With transition-state theory on r2SCAN+rVV10, we obtain for the reaction Mo(cht)(CO)3 → C10H7MoO3* + H* (by C-H scission, on the surface's metal atoms; Mo(cht)(CO)3 = tricarbonyl(cycloheptatriene)molybdenum) at a full inhibitor layer of pyridine (bound by pyridine → C5H4N* + ½ H2; 4.5 per nm²) on pristine (100) surface of TiN (1.78 nm² supercell, gas pressure 10 Pa) (remark: not checked against measurements; a higher saddle may lie on the way; other bonds change too; with estimated vibrations) a log kb (base 10, backward reaction, s⁻¹) at 250 °C of -2.2.
With transition-state theory on rev-vdW-DF2//r2SCAN+rVV10, we obtain for the reaction [C4H9S]* + MoO2Cl2 → Cl* + [C4H9S]MoO2Cl at a full inhibitor layer of butanethiol (bound by BuSH + OH* → C4H9S* + H2O; 5.5 per nm²), less one molecule per cell, on hydroxylated wurtzite ZnO(0001), with 5.6 bridging OH per nm² (1.44 nm² cell, gas at 10 Pa) (remark: not checked against measurements; from a constrained structure, not a true saddle; in the adsorbed product the ligand only bridges to the surface; other bonds change too; the polar slab has an unscreened field; the top may be a constrained point on the way into the layer; with estimated vibrations) a log kb (base 10, backward reaction, s⁻¹) at 400 °C of 6.1.
Calculations on the reaction WOCl4 → WOCl3* + Cl* at a full inhibitor layer of butanethiol (bound by BuSH → C4H9S* + ½ H2; 6.1 per nm²) on clean tungsten (110) surface (1.48 nm² supercell, gas pressure 10 Pa) with transition-state theory on rev-vdW-DF2//r2SCAN+rVV10 (remark: not checked against measurements; from a constrained structure, not a true saddle; the inhibitors move aside, over an unknown barrier; the top may be a constrained point on the way into the layer; the top of the way in, as none of the reaction's own was located; with estimated vibrations) yield a log kb (base 10, backward reaction, s⁻¹) at 400 °C of -7.1 and a log10 of the reaction probability at 400 °C of -26.1.
With transition-state theory on optB88-vdW//r2SCAN+rVV10, we obtain for the reaction MoOCl4 → MoCl4* + O* on Si₀.₅Ge₀.₅(100)-(2×1) with the dangling bond of each dimer atom saturated by one H (1.22 nm² supercell, gas pressure 10 Pa) (remark: r2SCAN+rVV10 missed its lab check on sticking probabilities; a higher saddle may lie on the way; one random arrangement of the alloy; other bonds change too; with estimated vibrations) a log kb (base 10, backward reaction, s⁻¹) at 250 °C of 0.7.
With transition-state theory on optB88-vdW//r2SCAN+rVV10, we obtain for the reaction [C6H9]* + RuO4 → [C6H9]O2RuO2* at a full inhibitor layer of 1-hexyne (bound by BuCCH → C6H9* + ½ H2; 6.3 per nm²), less one molecule per cell, on clean ruthenium (0001) surface (1.57 nm² supercell, gas pressure 10 Pa) (remark: not checked against measurements; from a constrained structure, not a true saddle; the rate leaves out the wait in a deeper state, so may be far too fast; the top may be a constrained point on the way into the layer; with estimated vibrations) a log kb (base 10, backward reaction, s⁻¹) at 250 °C of -1.8 and a log10 of the reaction probability at 250 °C of 0.0.
Calculations on the reaction C2H3O2* + H2O → AcOH + OH* at a full inhibitor layer of acetic acid (bound by AcOH → C2H3O2* + H*; 3.2 per nm²) on bare C54-phase TiSi₂(001) (1.57 nm² supercell, gas pressure 10 Pa) with transition-state theory on rev-vdW-DF2//r2SCAN+rVV10 (remark: r2SCAN+rVV10 missed its lab check on layers' densities and losses; the slab has a lower form) yield a log kb (base 10, backward reaction, s⁻¹) at 250 °C of 11.5, an Arrhenius-form activation energy for release of the gaseous product from the surface at 250 °C of 1.23 eV, a log10 k_des (k_des in s⁻¹) for the gaseous product at 250 °C of 5.5 and a log10 of the reaction probability at 250 °C of -9.0.
Calculations on the reaction 2 SiC4H11O3* → Si2C4H13O6* + C4H9* at a full inhibitor layer of butyltrihydroxysilane (bound by Si(nBu)(OH)3 → SiC4H11O3* + ½ H2; 5.2 per nm²) on bare Mo(110) (1.54 nm² cell) with transition-state theory on optB88-vdW//r2SCAN+rVV10 (remark: r2SCAN+rVV10 missed its lab check on layers' densities and losses; from a constrained structure, not a true saddle; the products may lie far above their lowest places; with estimated vibrations) yield a log kb (base 10, backward reaction, s⁻¹) at 250 °C of 10.9.
With transition-state theory on r2SCAN+rVV10, we obtain for the reaction O-H* + RuO4 → O-RuO3(OH)* on amorphous Al₂O₃ surface bearing 7.2 OH groups per nm² (1.11 nm² supercell, gas pressure 10 Pa) (remark: this method missed its lab check on sticking probabilities; one patch of a glass that a learned potential made; the slab has a lower form) a log kb (base 10, backward reaction, s⁻¹) at 250 °C of 4.1.
With transition-state theory on ωB97M-V//r2SCAN+rVV10, we obtain for the reaction O-H* + Mo(NMe2)4 → O-Mo(NMe2)3* + HNMe2 (Mo(NMe2)4 = tetrakis(dimethylamido)molybdenum) on amorphous HfO2 with 6.7 OH per nm² (1.19 nm² cell, gas at 10 Pa) (remark: r2SCAN+rVV10 missed its lab check on sticking probabilities; a spin crossing wasn't calculated; its electronic state is in doubt; one patch of a glass that a learned potential made; the path was followed in a higher electronic state) a log kb (base 10, backward reaction, s⁻¹) at 250 °C of 4.4 and a log10 of the reaction probability at 250 °C of 0.0.
With transition-state theory on optB88-vdW//r2SCAN+rVV10, we obtain for the reaction C6H5S* + H2 → PhSH + H* at a full inhibitor layer of benzenethiol (bound by PhSH → C6H5S* + ½ H2; 5.4 per nm²) on clean copper (111) surface (1.48 nm² supercell, gas pressure 10 Pa) (remark: r2SCAN+rVV10 missed its lab check on layers' densities and losses; a higher saddle may lie on the way; may be too slow, as its settled product isn't used) a log kb (base 10, backward reaction, s⁻¹) at 250 °C of 6.4 and a log10 of the reaction probability at 250 °C of -11.7.
With transition-state theory on r2SCAN+rVV10, we obtain for the reaction Ru(tmm)(CO)3 → Ru(tmm)(CO)2* + CO* (with further changes of bonds; Ru(tmm)(CO)3 = tricarbonyl(trimethylenemethane)ruthenium) on unpassivated (111)-oriented CoSi₂ with a terminal Si-Co-Si trilayer (1.10 nm² supercell, gas pressure 10 Pa) (remark: this method missed its lab check on sticking probabilities; a higher saddle may lie on the way; a lower path may exist; a lower, reacted state exists; other bonds change too) a log kb (base 10, backward reaction, s⁻¹) at 250 °C of 1.8.
With transition-state theory on r2SCAN+rVV10, we obtain for the reaction O-[C3H9Si]* + Ni(dmap)2 → O-Ni(dmap)* + [C3H9Si]dmap (Ni(dmap)2 = bis(1-dimethylamino-2-propoxo)nickel) at a full inhibitor layer of (dimethylamino)trimethylsilane (bound by SiMe3(NMe2) + H* → SiC3H9* + C2H7N; 2.8 per nm²) on amorphous SiO₂ surface bearing 4.1 OH groups per nm² (1.45 nm² supercell, gas pressure 10 Pa) (remark: not checked against measurements; a higher saddle may lie on the way; one patch of a glass that a learned potential made; the slab has a lower form; with estimated vibrations) a log kb (base 10, backward reaction, s⁻¹) at 250 °C of 6.2 and a log10 of the reaction probability at 250 °C of -29.8.